Formula	Space group	System	Theory	Remark	Result	experiment
ZrWO5	I4mm	at 2.5 GPa	DFT (LDA)	-	mean atomic volume 18.9 Å^3/atom	-
Cd2PbSSe2	I-4m2	-	DFT-PBEsol	-	effective mass of electrons 0.26 m_e	-
Al3PAsSb	P3m1	-	DFT-PBEsol	-	orientationally averaged effective hole mass (harmonic average) 0.247 m_e; GH 36.39 GPa; modulus of elasticity (Hill average) 92.60 GPa; second-order elastic constant C11 122.3 GPa; second-order elastic constant C12 42.43 GPa	-
PtSSe	-	sheet, +1.5% biaxial strain in its plane	DFT-PBEsol	-	theoretical band gap 1.36 eV	-
CdHgSnS4	I-4	-	DFT-PBE	-	frequency of the lowest Γ-point optical mode (negative values denote imaginary frequencies) 47.55 cm^-1	-
tetragonal CaTiO3	-	-	TPSS	doubtful: it includes the strain energy of another functional's geometry	enthalpy of formation -3.21 eV per atom	CaTiO3 (β): formation enthalpy = -1660.6 kJ/mol, or -3.4423 eV/atom (298 K)
GeSiN2O	P21	+2.25% biaxial strain in the (100) plane	DFT-PBE	-	first-shell Si bond distance (max.) 1.755 angstrom; relative change in the (100) interplanar spacing -1.298 %	-
La11MnNi3Ge6	Cm	-	DFT-PBE	-	a 18.68 angstrom; cell parameter along the b axis 4.378 angstrom; c-axis length 14.19 angstrom; interaxial angle β in the conventional cell 105.8 degrees	-